Relaxed structures from a DFT study of Si on As's site next to Sn on Ga's site in GaAs (F-43m)

They can include metastable forms and reference structures, such as a clean host or a free molecule. Learned potentials proposed many of the starting structures, and made any amorphous part.

A periodic cell (As127Ga127SiSn), relaxed in HSE06:
256
Lattice="-11.3671 11.3671 11.3671 11.3671 -11.3671 11.3671 11.3671 11.3671 -11.3671" pbc="T T T"
Ga 11.368 11.363 -11.364
As 12.787 9.943 -9.943
Ga 11.365 8.524 -8.524
Ga 8.527 11.367 -8.526
As 12.787 7.104 -7.105
As 9.945 9.944 -7.105
As 7.11 12.792 -7.104
Ga 11.364 5.685 -5.686
Ga 17.048 5.678 -5.678
Ga 8.521 8.524 -5.685
Ga 14.207 8.523 -5.683
Ga 5.691 11.371 -5.684
Ga 11.366 11.364 -5.686
As 7.104 4.263 -4.264
As 12.788 4.267 -4.268
As 18.472 4.26 -4.26
As 4.274 7.113 -4.251
As 9.944 7.105 -4.264
As 7.105 9.945 -4.26
As 12.787 9.944 -4.264
As 4.265 12.787 -4.26
As 9.946 12.784 -4.266
Ga 11.365 2.851 -2.851
Ga 5.681 2.844 -2.844
Ga 17.05 2.841 -2.841
Ga 8.523 5.684 -2.843
Ga 14.208 5.684 -2.841
Ga 5.691 8.52 -2.834
Ga 11.365 8.524 -2.842
Ga 2.841 11.371 -2.835
Ga 8.526 11.364 -2.843
Ga 5.684 14.208 -2.841
Ga 2.841 17.051 -2.841
As 1.421 1.414 -1.414
As 7.102 1.422 -1.423
As 12.792 1.435 -1.435
As 18.474 1.422 -1.422
As 4.261 4.263 -1.421
As 9.946 4.265 -1.423
As 15.63 4.264 -1.421
As 7.111 7.104 -1.414
As 12.787 7.105 -1.42
As 4.264 9.945 -1.42
As 9.946 9.945 -1.42
As 1.421 12.792 -1.415
As 7.103 12.785 -1.422
As 4.261 15.628 -1.421
As 1.42 18.472 -1.42
Ga 5.675 0.005 -0.005
Ga 11.348 0.033 -0.033
Ga 17.059 0 0
Ga 2.841 2.843 -0.002
Ga 8.52 2.849 -0.005
Ga 14.21 2.847 0.001
Ga 5.682 5.684 -0.002
Ga 11.366 5.685 0
Ga 2.84 8.524 -0.004
Ga 8.529 8.524 0.004
Ga 14.206 8.525 0.003
Ga -0.001 11.367 0.001
Ga 5.682 11.364 0.001
Ga 2.84 14.21 0.004
Ga 8.525 14.2 0
Ga 5.678 17.048 0.001
Ga -0.001 17.053 0.003
As 12.848 -1.348 1.348
As 7.093 -1.419 1.419
As 18.474 -1.422 1.422
As -1.42 1.42 1.421
As 4.259 1.423 1.421
As 9.944 1.432 1.419
As 15.641 1.431 1.417
As 1.42 4.263 1.419
As 7.102 4.265 1.421
As 12.789 4.264 1.421
As -1.419 7.105 1.419
As 4.261 7.105 1.419
As 9.949 7.104 1.424
As 1.42 9.944 1.419
As 7.105 9.945 1.421
As -1.421 12.787 1.422
As 4.259 12.784 1.421
As 1.42 15.631 1.423
As 7.094 15.618 1.417
As -1.423 18.472 1.423
As 4.26 18.47 1.421
Ga 5.677 -2.845 2.845
Ga 17.047 -2.841 2.841
Ga 2.84 0 2.841
Ga 8.492 0.033 2.823
Ga 0.001 2.842 2.84
Ga 11.37 2.847 2.845
Ga 17.06 2.848 2.844
Ga 5.674 2.851 2.84
Ga -2.839 5.686 2.841
Ga 2.839 5.686 2.839
Ga 8.525 5.685 2.841
Ga 14.209 5.685 2.844
Ga 0.001 8.524 2.84
Ga 5.683 8.524 2.84
Ga 11.368 8.526 2.843
Ga -2.839 11.363 2.843
Ga 2.839 11.364 2.841
Ga 8.524 11.365 2.842
Ga -0.002 14.209 2.843
Ga 5.677 14.199 2.844
Ga 2.84 17.049 2.844
Sn 11.414 -2.889 2.889
Ga 14.246 0.02 2.865
As 7.1 -4.265 4.265
As 18.467 -4.264 4.264
As 4.26 -1.422 4.264
As 15.639 -1.422 4.278
As 9.872 -1.348 4.323
As 1.42 1.42 4.262
As 7.089 1.435 4.267
As 12.79 1.424 4.265
As -1.419 4.264 4.262
As 4.257 4.267 4.263
As 9.946 4.264 4.264
As 15.631 4.263 4.263
As -4.263 7.105 4.262
As 1.42 7.104 4.262
As 7.104 7.105 4.262
As 12.787 7.105 4.263
As -1.418 9.943 4.262
As 4.261 9.943 4.262
As 9.948 9.947 4.262
As -4.256 12.781 4.263
As 1.42 12.787 4.262
As 7.1 12.782 4.263
As -1.423 15.63 4.262
As 4.262 15.628 4.263
Si 12.88 -4.355 4.356
Ga 11.388 -5.674 5.674
Ga 17.041 -5.685 5.685
Ga 8.505 -2.865 5.721
Ga 14.198 -2.863 5.673
Ga 5.678 -0.001 5.686
Ga 11.39 0.02 5.721
Ga -2.838 2.843 5.682
Ga 2.841 2.841 5.683
Ga 8.525 2.847 5.686
Ga 14.214 2.844 5.689
Ga -5.683 5.684 5.683
Ga 0.002 5.682 5.682
Ga 5.684 5.684 5.683
Ga 11.369 5.685 5.684
Ga -2.842 8.525 5.682
Ga 2.842 8.523 5.682
Ga 8.528 8.525 5.681
Ga -0.001 11.367 5.682
Ga 5.681 11.363 5.682
Ga -2.844 14.21 5.683
Ga 2.841 14.208 5.683
Ga 8.521 14.201 5.683
As 12.779 -7.116 7.116
As 4.262 -4.263 7.106
As 9.947 -4.278 7.114
As 7.094 -1.417 7.116
As 12.803 -1.422 7.114
As 4.26 1.421 7.106
As 9.942 1.431 7.116
As -4.263 4.261 7.103
As 1.421 4.261 7.104
As 7.104 4.264 7.106
As 12.788 4.263 7.106
As -1.421 7.103 7.102
As 4.264 7.104 7.104
As 9.948 7.105 7.103
As 15.624 7.103 7.099
As -4.265 9.945 7.102
As 1.422 9.945 7.102
As 7.108 9.946 7.101
As -7.106 12.788 7.104
As -1.421 12.79 7.102
As 4.263 12.788 7.103
Ga 11.372 -8.533 8.533
Ga 8.521 -5.684 8.532
Ga 14.21 -5.685 8.516
Ga 5.676 -2.844 8.535
Ga 11.365 -2.841 8.522
Ga 2.84 -0.004 8.524
Ga 8.525 0 8.534
Ga 0.002 2.832 8.519
Ga 5.684 2.841 8.526
Ga 11.369 2.848 8.535
Ga -2.842 5.681 8.52
Ga 2.847 5.678 8.523
Ga 8.529 5.685 8.524
Ga -5.693 8.527 8.516
Ga 0.003 8.522 8.52
Ga 5.692 8.523 8.519
Ga 11.368 8.527 8.525
Ga -2.848 11.372 8.517
Ga 2.843 11.366 8.52
Ga 8.528 11.366 8.524
As 9.947 -7.107 9.947
As 12.789 -4.264 9.942
As 9.947 -1.422 9.949
As 1.421 1.415 9.943
As 7.103 1.422 9.949
As -1.425 4.251 9.936
As 4.265 4.26 9.947
As -4.278 7.1 9.932
As 1.423 7.102 9.943
As 7.11 7.104 9.943
As -7.108 9.945 9.944
As -1.423 9.948 9.935
As 4.274 9.95 9.936
As 9.947 9.945 9.947
As 7.1 -4.263 9.952
As 4.259 -1.421 9.95
As 9.946 4.266 9.95
Ga 0.023 5.646 11.348
Ga -2.875 8.544 11.334
Ga 2.879 8.502 11.347
Ga 8.528 -8.525 11.368
Ga 5.681 -5.682 11.371
Ga 11.368 -5.682 11.363
Ga 8.524 -2.842 11.369
Ga -0.001 -0.002 11.367
Ga 5.682 -0.001 11.37
Ga 2.841 2.835 11.363
Ga 8.525 2.842 11.37
Ga 5.69 5.684 11.363
Ga -8.527 8.525 11.367
Ga 8.526 8.525 11.367
As -1.494 7.044 12.715
As 7.108 -7.101 12.788
As 4.261 -4.262 12.79
As 1.42 -1.42 12.79
As 7.105 -1.422 12.789
As -1.42 1.418 12.789
As 4.264 1.42 12.789
As 1.436 4.253 12.79
As 7.105 4.26 12.789
As 4.272 7.089 12.789
Ga 5.683 -2.84 14.21
Ga 2.84 0.004 14.21
Ga -0.002 2.845 14.208
Ga 5.691 2.834 14.214
Ga -2.862 5.646 14.232
Ga 2.831 5.694 14.231
Ga 8.521 5.685 14.21
As 4.261 -1.42 15.629
As 1.421 1.425 15.631
As -1.42 4.253 15.645
As 4.274 4.251 15.621
Ga 2.839 -2.839 17.048
Ga 0.001 0.004 17.049
Ga 5.682 0.002 17.05
Ga 2.843 2.851 17.052
As 1.42 -1.42 18.471
As -1.421 1.42 18.474
Ga 2.841 0.002 19.891

A periodic cell (As127Ga127SiSn), relaxed in DD-r2SCAN (8.6% exact exchange):
256
Lattice="-11.3151 11.3151 11.3151 11.3151 -11.3151 11.3151 11.3151 11.3151 -11.3151" pbc="T T T"
Ga 11.315 11.311 -11.311
As 12.729 9.898 -9.897
Ga 11.313 8.485 -8.485
Ga 8.487 11.316 -8.486
As 12.728 7.072 -7.072
As 9.899 9.899 -7.072
As 7.077 12.733 -7.071
Ga 11.312 5.66 -5.66
Ga 16.97 5.652 -5.652
Ga 8.482 8.485 -5.658
Ga 14.142 8.484 -5.656
Ga 5.664 11.319 -5.657
Ga 11.314 11.312 -5.66
As 7.071 4.244 -4.243
As 12.73 4.249 -4.248
As 4.255 7.08 -4.23
As 9.898 7.072 -4.244
As 7.072 9.9 -4.241
As 12.728 9.898 -4.244
As 4.245 12.729 -4.241
As 9.9 12.725 -4.247
Ga 5.655 2.831 -2.831
Ga 11.313 2.839 -2.839
Ga 16.972 2.828 -2.828
Ga 8.484 5.658 -2.83
Ga 14.142 5.658 -2.828
Ga 5.665 8.482 -2.82
Ga 11.313 8.485 -2.829
Ga 2.828 11.319 -2.821
Ga 8.486 11.312 -2.829
Ga 5.657 14.143 -2.828
Ga 2.827 16.974 -2.828
As 1.414 1.407 -1.407
As 7.07 1.416 -1.415
As 12.734 1.43 -1.43
As 18.39 1.415 -1.415
As 4.242 4.244 -1.414
As 9.901 4.246 -1.416
As 15.559 4.245 -1.414
As 7.079 7.072 -1.407
As 12.729 7.072 -1.414
As 4.245 9.9 -1.413
As 9.901 9.9 -1.413
As 1.414 12.733 -1.408
As 7.07 12.726 -1.415
As 4.241 15.557 -1.414
As 1.413 18.387 -1.414
Ga 5.649 0.005 -0.005
Ga 11.296 0.034 -0.034
Ga 16.981 0 0
Ga 2.828 2.83 -0.002
Ga 8.481 2.836 -0.005
Ga 14.145 2.834 0.001
Ga 5.656 5.658 -0.002
Ga 11.314 5.659 0
Ga 2.827 8.485 -0.004
Ga 8.49 8.486 0.004
Ga 14.14 8.487 0.004
Ga -0.001 11.316 0.002
Ga 5.656 11.312 0.001
Ga 2.827 14.146 0.004
Ga 8.486 14.135 0
Ga -0.001 16.976 0.004
Ga 5.652 16.97 0.001
As 12.793 -1.338 1.338
As 7.061 -1.413 1.413
As 18.389 -1.415 1.416
As -1.414 1.414 1.415
As 4.24 1.416 1.415
As 9.898 1.425 1.413
As 15.57 1.426 1.411
As 1.413 4.244 1.413
As 7.07 4.246 1.415
As 12.73 4.245 1.415
As -1.413 7.072 1.413
As 4.242 7.072 1.413
As 9.903 7.072 1.418
As 1.413 9.899 1.413
As 7.072 9.9 1.415
As -1.414 12.729 1.416
As 4.239 12.725 1.414
As 7.06 15.545 1.411
As 1.413 15.56 1.417
As -1.416 18.387 1.417
As 4.241 18.386 1.415
Ga 5.651 -2.832 2.832
Ga 16.969 -2.828 2.828
Ga 2.827 0 2.829
Ga 8.451 0.034 2.811
Ga 0.001 2.829 2.827
Ga 5.647 2.839 2.827
Ga 11.317 2.834 2.832
Ga 16.982 2.836 2.831
Ga -2.826 5.661 2.829
Ga 2.826 5.66 2.826
Ga 8.486 5.659 2.829
Ga 14.144 5.659 2.832
Ga 0 8.485 2.828
Ga 5.656 8.485 2.827
Ga 11.316 8.488 2.83
Ga -2.826 11.311 2.83
Ga 2.825 11.312 2.829
Ga 8.485 11.314 2.829
Ga -0.002 14.144 2.83
Ga 5.65 14.134 2.831
Ga 2.827 16.972 2.832
Sn 11.363 -2.877 2.877
Ga 14.182 0.021 2.852
As 7.068 -4.245 4.246
As 18.382 -4.244 4.245
As 4.241 -1.415 4.244
As 1.413 1.414 4.243
As 7.056 1.43 4.248
As 12.731 1.418 4.246
As -1.412 4.245 4.243
As 4.237 4.249 4.244
As 9.901 4.245 4.244
As 15.559 4.244 4.244
As -4.243 7.072 4.243
As 1.414 7.072 4.243
As 7.072 7.072 4.243
As 12.729 7.073 4.243
As -1.412 9.898 4.243
As 4.241 9.898 4.243
As 9.902 9.902 4.243
As -4.236 12.722 4.244
As 1.413 12.729 4.243
As 7.067 12.724 4.244
As -1.417 15.559 4.243
As 4.242 15.557 4.244
Si 12.825 -4.339 4.339
As 15.567 -1.416 4.259
As 9.824 -1.338 4.307
Ga 11.337 -5.649 5.649
Ga 14.134 -2.851 5.649
Ga 16.964 -5.659 5.66
Ga 8.465 -2.851 5.697
Ga 5.652 0 5.66
Ga 11.337 0.021 5.697
Ga -2.825 2.831 5.656
Ga 2.827 2.828 5.657
Ga 8.486 2.834 5.66
Ga 14.149 2.831 5.663
Ga -5.657 5.658 5.657
Ga 0.002 5.657 5.656
Ga 5.658 5.658 5.657
Ga 11.317 5.659 5.659
Ga -2.829 8.487 5.656
Ga 2.829 8.484 5.656
Ga 8.489 8.487 5.655
Ga -5.659 11.317 5.657
Ga -0.001 11.315 5.656
Ga 5.655 11.311 5.656
Ga -2.831 14.145 5.657
Ga 2.827 14.143 5.657
Ga 8.482 14.137 5.658
As 7.072 -7.074 7.075
As 12.721 -7.084 7.085
As 9.901 -4.259 7.082
As 4.242 -4.243 7.074
As 7.06 -1.411 7.085
As 12.744 -1.416 7.082
As 4.241 1.415 7.073
As 9.896 1.426 7.085
As -4.244 4.242 7.07
As 1.414 4.242 7.072
As 7.071 4.245 7.073
As 12.729 4.244 7.074
As -1.414 7.071 7.07
As 4.244 7.072 7.072
As 9.903 7.073 7.071
As 15.552 7.071 7.067
As -4.246 9.9 7.069
As 1.415 9.9 7.07
As 7.076 9.901 7.068
As -7.073 12.729 7.072
As -1.414 12.731 7.069
As 4.244 12.73 7.07
Ga 11.319 -8.494 8.495
Ga 8.482 -5.657 8.494
Ga 14.145 -5.659 8.478
Ga 5.65 -2.831 8.496
Ga 11.313 -2.828 8.483
Ga 2.827 -0.004 8.485
Ga 8.486 0 8.495
Ga 0.002 2.819 8.479
Ga 5.657 2.828 8.487
Ga 11.317 2.836 8.496
Ga -2.829 5.655 8.481
Ga 2.833 5.652 8.484
Ga 8.49 5.659 8.485
Ga -5.668 8.488 8.476
Ga 0.002 8.483 8.481
Ga 5.667 8.484 8.479
Ga 11.316 8.488 8.486
Ga -8.488 11.317 8.485
Ga -2.834 11.32 8.479
Ga 2.83 11.315 8.481
Ga 8.489 11.314 8.486
As 9.901 -7.074 9.902
As 7.068 -4.244 9.907
As 12.73 -4.244 9.897
As 4.239 -1.414 9.905
As 9.901 -1.415 9.903
As 1.414 1.409 9.897
As 7.07 1.415 9.904
As -1.419 4.23 9.89
As 4.245 4.241 9.902
As 9.9 4.247 9.905
As -4.259 7.067 9.885
As 1.416 7.07 9.898
As 7.077 7.071 9.897
As -7.075 9.9 9.899
As -1.417 9.902 9.89
As 4.255 9.904 9.89
As 9.901 9.9 9.902
Ga 8.489 -8.485 11.316
Ga 5.655 -5.656 11.319
Ga 11.316 -5.656 11.311
Ga 8.485 -2.829 11.317
Ga -0.001 -0.001 11.315
Ga 5.656 -0.001 11.318
Ga 2.828 2.822 11.311
Ga 8.486 2.83 11.318
Ga 0.022 5.619 11.295
Ga 5.664 5.658 11.311
Ga -8.488 8.487 11.316
Ga -2.864 8.504 11.281
Ga 2.867 8.464 11.295
Ga 8.487 8.486 11.315
As 7.076 -7.068 12.73
As 4.241 -4.242 12.732
As 1.413 -1.413 12.732
As 7.072 -1.415 12.731
As -1.414 1.412 12.731
As 4.245 1.414 12.73
As 1.429 4.234 12.731
As 7.072 4.241 12.73
As -1.491 7.008 12.653
As 4.252 7.056 12.731
Ga 5.656 -2.827 14.145
Ga 2.827 0.004 14.145
Ga -0.002 2.832 14.143
Ga 5.665 2.821 14.149
Ga 8.482 5.659 14.145
Ga -2.85 5.619 14.167
Ga 2.819 5.666 14.167
As 4.242 -1.413 15.558
As 1.415 1.419 15.56
As -1.414 4.234 15.574
As 4.255 4.231 15.55
Ga 2.826 -2.826 16.97
Ga 0.001 0.004 16.972
Ga 2.83 2.837 16.975
As 1.413 -1.413 18.386
As -1.414 1.414 18.389

A periodic cell (As127Ga127SiSn), relaxed in r2SCAN:
256
Lattice="-11.3357 11.3357 11.3357 11.3357 -11.3357 11.3357 11.3357 11.3357 -11.3357" pbc="T T T"
Ga 11.336 11.332 -11.332
As 12.752 9.916 -9.915
Ga 11.334 8.501 -8.5
Ga 8.503 11.336 -8.502
As 12.751 7.085 -7.085
As 9.917 9.917 -7.085
As 7.09 12.756 -7.084
Ga 11.332 5.67 -5.67
Ga 17.001 5.663 -5.662
Ga 8.497 8.5 -5.669
Ga 14.167 8.499 -5.667
Ga 5.674 11.34 -5.668
Ga 11.335 11.332 -5.671
As 7.084 4.251 -4.251
As 12.753 4.256 -4.256
As 9.916 7.085 -4.251
As 12.751 9.916 -4.252
As 9.918 12.748 -4.255
As 4.263 7.093 -4.238
As 7.085 9.918 -4.249
As 4.253 12.752 -4.248
Ga 5.665 2.836 -2.836
Ga 11.334 2.844 -2.844
Ga 17.003 2.833 -2.833
Ga 8.499 5.669 -2.835
Ga 14.168 5.669 -2.833
Ga 5.675 8.497 -2.825
Ga 11.333 8.501 -2.834
Ga 2.833 11.34 -2.827
Ga 8.502 11.333 -2.835
Ga 5.668 14.169 -2.833
Ga 2.833 17.004 -2.833
As 1.417 1.409 -1.409
As 7.083 1.418 -1.418
As 12.757 1.433 -1.432
As 18.423 1.418 -1.418
As 4.25 4.251 -1.417
As 9.919 4.254 -1.419
As 15.587 4.253 -1.417
As 7.092 7.084 -1.409
As 12.752 7.085 -1.416
As 4.252 9.918 -1.416
As 9.919 9.918 -1.416
As 7.083 12.749 -1.418
As 1.417 12.756 -1.411
As 4.248 15.585 -1.417
As 1.416 18.421 -1.416
Ga 5.66 0.005 -0.005
Ga 11.317 0.035 -0.034
Ga 17.012 0 0
Ga 2.833 2.835 -0.002
Ga 8.496 2.842 -0.005
Ga 14.171 2.839 0.001
Ga 5.666 5.669 -0.002
Ga 11.335 5.669 0
Ga 2.832 8.501 -0.004
Ga 8.505 8.501 0.004
Ga 14.166 8.502 0.004
Ga -0.001 11.336 0.002
Ga 5.666 11.333 0.001
Ga 2.832 14.171 0.004
Ga 8.501 14.161 0
Ga -0.001 17.007 0.004
Ga 5.662 17.001 0.001
As 12.818 -1.339 1.339
As 7.073 -1.415 1.416
As 18.422 -1.418 1.418
As -1.416 1.416 1.418
As 4.248 1.419 1.418
As 9.916 1.428 1.416
As 15.599 1.428 1.414
As 1.416 4.252 1.416
As 7.082 4.254 1.418
As 12.753 4.253 1.418
As -1.416 7.085 1.416
As 4.249 7.085 1.416
As 9.921 7.085 1.42
As 1.416 9.917 1.416
As 7.085 9.918 1.418
As 4.246 12.748 1.417
As -1.417 12.752 1.418
As 1.415 15.588 1.42
As 7.073 15.573 1.414
As -1.419 18.421 1.419
As 4.248 18.419 1.418
Ga 5.662 -2.837 2.837
Ga 17 -2.833 2.833
Ga 2.832 0 2.834
Ga 8.467 0.035 2.816
Ga 0.001 2.835 2.833
Ga 5.657 2.844 2.833
Ga 11.338 2.84 2.837
Ga 17.013 2.841 2.836
Ga -2.831 5.671 2.834
Ga 2.831 5.67 2.831
Ga 8.501 5.669 2.834
Ga 14.17 5.669 2.837
Ga 0.001 8.501 2.833
Ga 5.667 8.501 2.833
Ga 11.336 8.503 2.835
Ga -2.831 11.332 2.835
Ga 2.83 11.332 2.834
Ga 8.501 11.334 2.834
Ga -0.002 14.17 2.835
Ga 5.66 14.159 2.836
Ga 2.832 17.003 2.837
Sn 11.384 -2.883 2.883
Ga 14.208 0.021 2.857
As 7.081 -4.253 4.253
Si 12.849 -4.348 4.348
As 18.415 -4.252 4.252
As 4.248 -1.417 4.252
As 15.595 -1.419 4.267
As 9.84 -1.339 4.317
As 1.416 1.416 4.251
As 7.068 1.433 4.256
As 12.754 1.42 4.253
As -1.415 4.252 4.25
As 4.245 4.256 4.252
As 9.919 4.253 4.252
As 15.587 4.251 4.251
As -4.251 7.085 4.251
As 1.416 7.085 4.251
As 7.085 7.085 4.251
As 12.752 7.085 4.251
As -1.414 9.916 4.251
As 4.249 9.916 4.25
As 9.92 9.92 4.251
As -4.244 12.745 4.252
As 7.08 12.747 4.252
As 1.416 12.752 4.251
As -1.419 15.587 4.251
As 4.25 15.585 4.251
Ga 11.359 -5.658 5.659
Ga 16.994 -5.67 5.67
Ga 8.48 -2.856 5.707
Ga 14.16 -2.858 5.659
Ga 5.662 0 5.67
Ga 11.358 0.021 5.707
Ga -2.83 2.836 5.667
Ga 2.833 2.833 5.667
Ga 8.502 2.839 5.67
Ga 14.174 2.836 5.673
Ga -5.668 5.669 5.667
Ga 0.002 5.667 5.667
Ga 5.668 5.669 5.667
Ga 11.338 5.669 5.669
Ga -2.834 8.502 5.667
Ga 2.834 8.499 5.667
Ga 8.505 8.502 5.665
Ga -5.67 11.338 5.667
Ga -0.001 11.336 5.667
Ga 5.666 11.332 5.667
Ga -2.836 14.171 5.667
Ga 2.832 14.169 5.667
Ga 8.497 14.163 5.668
As 7.085 -7.087 7.087
As 12.744 -7.097 7.097
As 4.25 -4.251 7.086
As 9.92 -4.267 7.094
As 7.073 -1.413 7.098
As 12.768 -1.419 7.094
As 4.248 1.417 7.086
As 9.914 1.428 7.098
As -4.252 4.25 7.083
As 1.417 4.25 7.085
As 7.084 4.253 7.086
As 12.752 4.251 7.086
As -1.417 7.084 7.083
As 4.252 7.085 7.085
As 9.921 7.086 7.084
As 15.58 7.084 7.08
As -4.253 9.918 7.082
As 1.418 9.918 7.083
As 7.089 9.919 7.081
As -7.086 12.753 7.085
As -1.417 12.754 7.082
As 4.252 12.753 7.083
Ga 11.34 -8.51 8.51
Ga 8.497 -5.668 8.509
Ga 14.171 -5.67 8.494
Ga 5.66 -2.836 8.512
Ga 11.334 -2.833 8.499
Ga 2.832 -0.004 8.5
Ga 8.501 0 8.511
Ga 0.002 2.824 8.495
Ga 5.668 2.833 8.503
Ga 11.337 2.841 8.512
Ga -2.834 5.666 8.497
Ga 2.839 5.663 8.5
Ga 8.505 5.669 8.5
Ga -5.679 8.503 8.492
Ga 0.002 8.499 8.496
Ga 5.677 8.5 8.495
Ga 11.336 8.503 8.502
Ga -8.503 11.338 8.501
Ga -2.84 11.341 8.494
Ga 2.836 11.335 8.497
Ga 8.504 11.335 8.501
As 9.919 -7.087 9.92
As 7.08 -4.251 9.925
As 12.753 -4.252 9.914
As 4.246 -1.417 9.923
As 9.919 -1.418 9.921
As 1.417 1.411 9.915
As 7.083 1.418 9.922
As -1.421 4.238 9.908
As 4.253 4.249 9.92
As 9.918 4.255 9.924
As -4.267 7.08 9.903
As 1.419 7.083 9.916
As 7.09 7.084 9.915
As -7.088 9.918 9.917
As -1.419 9.92 9.908
As 4.263 9.922 9.908
As 9.919 9.918 9.92
Ga 8.504 -8.501 11.337
Ga 5.666 -5.666 11.34
Ga 11.336 -5.667 11.332
Ga 8.501 -2.834 11.337
Ga -0.001 -0.001 11.335
Ga 5.666 -0.001 11.339
Ga 2.833 2.827 11.332
Ga 8.502 2.835 11.339
Ga 0.022 5.629 11.315
Ga 5.674 5.668 11.332
Ga -8.504 8.502 11.336
Ga -2.869 8.52 11.301
Ga 2.873 8.479 11.315
Ga 8.503 8.502 11.335
As -1.495 7.019 12.675
As 7.089 -7.081 12.753
As 4.249 -4.25 12.755
As 1.416 -1.415 12.755
As 7.085 -1.418 12.754
As -1.416 1.415 12.754
As 4.252 1.416 12.754
As 1.432 4.242 12.755
As 7.085 4.249 12.754
As 4.26 7.069 12.755
Ga 5.667 -2.832 14.171
Ga 2.832 0.004 14.171
Ga -0.002 2.837 14.169
Ga 5.675 2.826 14.175
Ga -2.856 5.629 14.192
Ga 2.824 5.677 14.194
Ga 8.497 5.669 14.171
As 4.249 -1.415 15.586
As 1.417 1.421 15.588
As -1.416 4.242 15.603
As 4.263 4.238 15.578
Ga 2.831 -2.831 17.001
Ga 0.001 0.004 17.003
Ga 2.835 2.842 17.006
As 1.416 -1.415 18.42
As -1.417 1.416 18.423
